We ran r²SCAN+rVV10 on O₂Rb₃S₂V (space group Fmm2) and found that its formation energy is -1.89 eV/atom. When disodium acetylide (space group Immm) is calculated with r²SCAN shifted to the HSE06 gap, the onset of direct absorption at 1 per μm is 5.05 eV, the calculated onset above band gap is 0.26 eV, the onset of direct absorption at 10 per μm is 6.19 eV, the direct absorption at 589 nm is 0.00 per μm and the efficiency of an ideal solar cell 0.5 μm thick by direct absorption is 0.0 %. We ran DFT (r2SCAN) on IrNiSi (space group Pnma) and found that its reflectance (450 nm) is 51 %, its reflectance (550 nm) is 53 %, its reflectance (633 nm) is 58 % and its reflectance (650 nm) is 58 %. When Ba₃O₉Tc₂Y (space group P6₃/mmc) is calculated with DFT (r2SCAN), the mean Bader charge (Ba) is 1.60 e, the mean Bader charge (Y) is 2.19 e, the mean Bader charge (Tc) is 2.13 e and the mean Bader charge (O) is -1.25 e. When AgPd₂ (space group C2/m) is calculated with DFT (r2SCAN), the absorption of a small sphere in water (400 to 700 nm) is 19 μm²/μm³ and the absorption of a small sphere in water (700 to 1350 nm) is 5.1 μm²/μm³. When Ca₂Cu₂Ni₁₅ (space group R3̄m) is calculated with DFT (r2SCAN), the states at the Fermi level is 0.97 per eV per atom. When Sn-119 Moessbauer spectrometry of Mg₃PtRu₂Sn₃ (space group P6̄2m) is calculated with DFT (r2SCAN), the isomer shift against CaSnO3 or SnO2 (Sn) is 1.62 mm/s, the quadrupole splitting (Sn) is -0.82 mm/s, the field gradient Vzz (Sn) is 9.66 ×10²¹ V/m² and the field gradient's asymmetry (Sn) is 0.41. When AlAu₄ (space group I4/m) is calculated with DFT (r2SCAN), the interband ε2 (0.5 eV) is 62, the interband ε2 (0.75 eV) is 49, the interband ε2 (1 eV) is 37, the interband ε2 (1.25 eV) is 16, the interband ε2 (1.5 eV) is 12 and the interband ε2 (2 eV) is 9.7. When Ba3Pd2Ag4 (space group C2/m) is calculated with DFT (r2SCAN), the nearest neighbours (Pd–Ag) is 2.73 Å, the nearest neighbours (Ba–Pd) is 3.41 Å and the nearest neighbours (Ba–Ag) is 3.44 Å. We ran DFT (r2SCAN) on NiPb₂Zr₆ (space group P6̄2m) and found that its interband ε2 (3 eV) is 14 and its interband ε2 (5 eV) is 10. We ran r²SCAN+U on BaF₈Na₂U (space group P1) and found that its energy above hull is 21 meV/atom and its density is 4.98 g/cm³. When Br₆MgSnSr (space group P4₂nm) is calculated with r²SCAN+rVV10, the mean Bader charge (Sr) is 1.59 e, the mean Bader charge (Mg) is 1.72 e, the mean Bader charge (Sn) is 1.23 e and the mean Bader charge (Br) is -0.76 e. When HgS₄Tl₈ (space group R3̄m) is calculated with r²SCAN+rVV10, the reflectance (450 nm) is 38 %, the reflectance (550 nm) is 38 %, the reflectance (633 nm) is 41 % and the reflectance (650 nm) is 42 %. When Co₂Na₄O₅Rb₂ (space group P4₂/mnm) is calculated with r²SCAN+U, the quadrupole coupling size (Co) is 41.8 MHz and the highest NQR line (Co) is 8.52 MHz. We ran DFT (r2SCAN) on NaCrVSe4 (space group Pm) and found that its magnetic moment is 0.57 μB/atom. When FrLiI2 (space group P4/nmm) is calculated with r²SCAN shifted to the HSE06 gap+SOC, the refractive index at 589 nm (across c) is 1.90 and the refractive index at 589 nm (along c) is 1.88.